Q: What does r²SCAN give for a TiN/a-Al$_{2}$O$_{3}$/TiN metal–insulator–metal (MIM) stack with (001) electrode faces (interface #1) (remark: one small model of the interface; the same calculation in HSE06 failed its lab check on electron barriers)?
A: The barrier for holes between the metal Fermi level and the oxide valence band edge is 4.07 eV.

Q: What does ωB97M(2)//PBE0-D3(BJ) give for the gas-phase reaction [InH2Br]2 → 2 InH2Br (remark: not checked against measurements)?
A: The enthalpy of dissociation at 298 K is 122.7 kJ/mol.

Task: estimate the HSE06-D3(BJ)//r²SCAN+rVV10 result for the reaction O-H* + TiCl4 → O-TiCl3* + HCl at a full inhibitor layer of bis(dimethylamino)dimethylsilane (bound by SiMe2(NMe2)2 + H* → SiC4H12N* + C2H7N; 2.0 per nm²) on amorphous TiO2 with 4.1 OH per nm² (1.46 nm² cell) (remark: not checked against measurements; one patch of a glass that a learned potential made).
Answer: reaction energy from the separated reactants to the separated products 0.29 eV

Task: estimate the r²SCAN molecular dynamics result for one impact of a neutral 25 eV Ar atom on chlorinated monoclinic HfO2(-111), with 2.3 terminal Cl and 6.9 bridging Cl per nm² (perpendicular impact on a slab at 0 K, lateral offsets of 0.48 Å from Cl lying 1.1 Å above the uppermost host atom and 1.72 Å from Hf lying 0.6 Å below it, depth positive below that atom) (remark: one trajectory, not a mean).
Answer: projectile kinetic energy E$_{k}$ at time 50 fs 1.32 eV, projectile kinetic energy E$_{k}$ at time 92.8 fs 0.05 eV, projectile kinetic energy E$_{k}$ at time 175.4 fs 0.32 eV, projectile kinetic energy E$_{k}$ at time 250.4 fs 0.77 eV, projectile kinetic energy E$_{k}$ at time 303.7 fs 1.54 eV and projectile kinetic energy E$_{k}$ at time 348.7 fs 1.72 eV

Task: estimate the PBEsol on HSE06 geometries result for the V$_\text{Si}$–Cl$_\text{C}$ complex in 4H-SiC (4H polytype, charge +2, spin 3/2, on the hexagonal site of Si and the quasi-cubic site of C, about Cs symmetry, nucleus: Si with 4 C at 1.85 to 1.90 Å, 1.85 Å from the atom with the most spin, mean of 2 alike) (remark: a state with opposed spins is lower; the ground state is unsure).
Answer: ∫(ρ↑ − ρ↓) dV over the atom's Voronoi cell 0.015 electrons

Task: estimate the optB88-vdW//r²SCAN+rVV10 result for the reaction Ge-H* + SiH3Cl → Ge-SiH3* + HCl on Ge(100) (2×1) reconstructed surface with every dimer atom capped by one H (1.28 nm² surface unit cell) (remark: not checked against measurements).
Answer: reaction energy before product desorption, relative to the separated reactants 0.22 eV, reaction energy from the separated reactants to the separated products 0.42 eV and desorption energy of the gaseous by-product 0.20 eV

Q: What does ωB97M-V//r²SCAN+rVV10 give for acetylacetone (enol) adsorbed on hydroxylated β-Ga2O3(010), with 5.8 terminal OH and 5.8 bridging OH per nm² (undissociated, 0.73 molecules/nm²) (remark: not checked against measurements; at best metastable, as a reacted form is lower in r2SCAN+rVV10)?
A: The adsorption energy E$_{ads}$ (negative = exothermic) is -1.22 eV.

Q: What does LDA on r²SCAN+rVV10 geometries give for a T-phase (P42/nmc) HfO$_{2}$ (101) film with 6 layers of metal ions and vacuum on both sides (indexed to lattice parameters 3.6, 3.6 and 5.2 Å, clean slab, each 45 Å² surface cell containing 1 O vacancy and 2 La on second-cation-layer Hf sites) (remark: not checked against measurements; the doped film is only metastable)?
A: The dopant solution energy (source: hexagonal La$_{2}$O$_{3}$, sink: monoclinic HfO$_{2}$) is -0.455 eV per La and the vacuum-level offset of the doped film minus that of the undoped film (dopant-side face relative to the opposite face) is -1.25 eV.

Task: estimate the PBE0-D3(BJ)//ωB97X-D3(BJ) result for the gas-phase dissociative ionization e⁻ + MoO(NMe2)2 → MoO(NMe2) + NMe2⁺ + 2 e⁻ (remark: not checked against measurements; a ground state's spin is unsure; the ion is taken intact, though it has a lower isomer).
Answer: 0 K thermochemical threshold energy 11.74 eV

Task: estimate the DLPNO-CCSD(T)/CBS//B3LYP-D4 plus ωB97M-V/SMD solvation with no outer waters result for the aqueous equilibrium [Ir(H2O)6]³⁺ + NO3⁻ ⇌ [Ir(NO3)(H2O)5]²⁺ + H2O (ligand, in any protonation state: nitrate) (remark: the same calculation in ωB97M-V/SMD missed its lab check; the method's mean absolute error on like measurements is 9.5 log units).
Answer: base-10 logarithm of the binding constant K at 25 °C 7.9

Q: What does RPBE//rev-vdW-DF2 give for the reaction AlH2(CH3CH(CH3)O)* → AlH2* + CH3CH(CH3)O* on Al-terminated γ-TiAl(110) (remark: this method puts whole depositions too far uphill)?
A: The Δ$_{r}$E for separately adsorbed species is 0.40 eV.

Q: What does transition-state theory on rev-vdW-DF2//r²SCAN+rVV10 give for the reaction O-H* + MoO2Cl2 → O-MoO2Cl* + HCl at a full inhibitor layer of trimethoxy(phenyl)silane (bound by SiPh(OMe)3 + H* → SiC8H11O2* + CH4O; 2.1 per nm²) on amorphous SiO$_{2}$ with 4.1×10¹⁴ OH/cm² (A = 1.45 nm², P = 10 Pa) (remark: not checked against measurements; one patch of a glass that a learned potential made; the slab has a lower form; with estimated vibrations)?
A: The E$_{a}$(from adsorbed state, 400 °C) in the Arrhenius rate law is 0.47 eV, the log10 of the first-order rate constant for reaction of the adsorbed species, in s⁻¹, at 400 °C is 9.7, the log10 of the backward rate constant (s⁻¹) at 400 °C is 10.9 and the log10 of the reactive sticking probability at 400 °C is -5.3.

Task: estimate the HSE06 result for cubic GaSb.
Answer: Sb self-force constant (same in all directions) 10.0 eV/Å²

Q: What does LAK on r²SCAN geometries give for a Zn atom (neighbours O at 1.92, 1.95, 2.06 and 2.07 Å; H at 1.90 Å; nearest metal Zn at 3.04 Å; 1.9 Å from the defect) at interstitial H (charge 0; as H on metal; nearest metals Zn at 1.8 Å, Zn at 1.9 Å, In at 2.0 Å, Zn at 2.4 Å and Ga at 3.2 Å) in amorphous In-Ga-Zn oxide (In:Ga:Zn = 2:1:1) (remark: a learned potential made the glass; the isotropic part lacks core polarization; this form is never the stable one in HSE06)?
A: The ⁶⁷Zn isotropic hyperfine parameter A$_{iso}$ is -16.2 MHz, the smallest-magnitude principal value of the ⁶⁷Zn hyperfine tensor is -8.6 MHz, the ⁶⁷Zn hyperfine principal value (intermediate in magnitude) is -15.9 MHz and the largest-magnitude principal component of the zinc-67 hyperfine interaction is -24.0 MHz.

Q: What does HSE06 give for (La,Ga):ZrO$_{2}$, tetragonal P42/nmc, 3.12% La plus 3.12% Ga cation-site substitution with compensating vacancies on 1.56% of O sites (σ = 0, single SQS configuration, Zr$_{30}$LaGaO$_{63}$) (remark: not checked against measurements; the tetragonal cell is distorted, and is tetragonal only on average)?
A: The min(a$_{pc}$, b$_{pc}$, c$_{pc}$) is 5.093 angstrom, the intermediate pseudocubic lattice parameter is 5.101 angstrom and the length of the longest pseudocubic cell edge is 5.212 angstrom.

Q: What does r²SCAN ΔSCF on HSE06 geometries give for an N atom (bonded to 3 Ga at 1.93 to 1.97 Å and 1 Al at 1.98 Å; 3.5 Å from the defect's centre; 0.8 Å into the GaN from the interface at the N face (000-1) of GaN) at interstitial H (charge +1; 2.3 Å into the GaN from the interface at the N face (000-1) of GaN) in a stack of Al$_{2}$O$_{3}$/GaN(0001) (remark: atoms' shifts narrowly missed their lab check; one small model of the interface; the glass has partly ordered)?
A: The N 1s core-level shift relative to the same atom in the defect-free structure is 0.41 eV.

Task: estimate the optB88-vdW//rev-vdW-DF2 result for the reaction cyclo[CH2CHCHCHCHCH]* → C6H6* + H* on Ni(111) (remark: not checked against measurements).
Answer: Δ$_{r}$E for separately adsorbed species -0.66 eV

Q: What does PBE0-D3(BJ)//ωB97X-D3(BJ) give for gaseous VO (name: vanadium monoxide) (remark: the doublet is spin-contaminated, so the true gap may differ much)?
A: The change in electronic energy from quartet to doublet is 0.69 eV.

Q: What does PBEsol + Boltzmann transport with a constant mean free path give for CaCu5-type LaCu$_{5}$ (at the r2SCAN equilibrium geometry) (remark: the same calculation in r2SCAN missed its lab check; so anisotropic that a polycrystal's value can lie far from the mean)?
A: The effective carrier density derived from the magnitude of the averaged Hall coefficient at 295 K is 2.08 ×10²² cm⁻³ and the Hall mobility at 295 K normalized to a 1 nm mean free path is 2.97 cm2/V·s.

Q: What does PBEsol + transition-state theory with r²SCAN vibrations give for Al$_{5}$W (P6$_{3}$22, #182) (0.2 atomic percent excess aluminum) (remark: the same calculation in r2SCAN missed its lab check on diffusion in compounds; a lower path may exist)?
A: The activation energy for net-transport (non-tracer) diffusion of Al in the basal plane at 300 °C is 2.25 eV, the log10 of the mass-transport (not tracer) diffusion coefficient of Al in cm²/s at 100 °C in the basal plane is -31.1, the log10 of the mass-transport (not tracer) diffusion coefficient of Al in cm²/s at 300 °C in the basal plane is -20.6 and the log10 of the mass-transport (not tracer) diffusion coefficient of Al in cm²/s at 400 °C in the basal plane is -17.6.

Task: estimate the optB88-vdW//rev-vdW-DF2 result for SiHI$_{2}$(ads) → SiI$_{2}$(ads) + H(ads) on NiSi(010) (Ni/Si termination, b < a < c) (remark: not checked against measurements; a bond is so stretched that an adsorbate may be little more than its pieces).
Answer: Δ$_{r}$E for separately adsorbed species -0.76 eV

Q: What does r²SCAN+rVV10 give for a C atom (in C4H10Al; bonded to 2 H, C and Al; one of 2 alike) of reacted AlEt3 (split into C4H10Al (on Si) and C2H5 (on Si)) on bare (100)-oriented silicon surface with asymmetric dimers in a primitive (2×2) pattern (adsorbate coverage of 0.85 per nm²) (remark: other products may be lower)?
A: The C-H bond distance is 1.10 angstrom, the length of the C–C bond is 1.53 angstrom, the C-Al bond distance is 1.98 angstrom and the vertical offset Δz from the highest non-H atom of the pre-adsorption surface is 3.2 angstrom.

Q: What does LAK on r²SCAN geometries give for an O atom (bonded to 1 In, 1 Ga and 1 Zn; 2.81 Å from the defect) at an O vacancy holding one H (charge -1; as H on metal; the missing O was bonded to 2 In and 1 Ga; nearest metals Ga at 1.7 Å, In at 2.6 Å, Ga at 3.2 Å, Zn at 3.3 Å and In at 3.5 Å) in amorphous InGaZnO4 of low density (4.75 g/cm³) (remark: such values missed their lab check; a learned potential made the glass; it may ionize in a larger cell; metals trap two of the electrons, and in HSE06 such forms are almost never as stable as charge +1)?
A: The ¹⁷O C_Q is 4.97 MHz.

Task: estimate the r²SCAN result for CaPd$_{2}$As$_{2}$ (I4/mmm, #139) (at the r2SCAN equilibrium geometry).
Answer: ballistic conductance per unit area across the (001) plane 0.625 ×10¹⁵ S/m², ballistic conductance per unit area across the (100) plane 0.461 ×10¹⁵ S/m², ballistic conductance per unit area across the (110) plane 0.468 ×10¹⁵ S/m², ballistic conductance per unit area across the (101) plane 0.489 ×10¹⁵ S/m² and ballistic conductance per unit area across the (111) plane 0.477 ×10¹⁵ S/m²